DFT results

Q: What does HSE06 on r2SCAN+rVV10 geometries give for the 180° domain wall on the (110) plane in tetragonal PbTiO3 (ε11 = ε22 = -2%, P ∥ x3) (remark: not checked against measurements; may not be converged with the cell's length)?
A: The Ea for one-step motion of the whole domain wall, per unit area is 374.5 mJ/m².

Task: estimate the r2SCAN result for the 180° domain wall on the (100) plane in tetragonal BaTiO3 (ε11 = ε22 = -1.5%, P ∥ x3) (remark: not checked against measurements; the path didn't fully converge).
Answer: Ea for one-step motion of the whole domain wall, per unit area 126.3 mJ/m²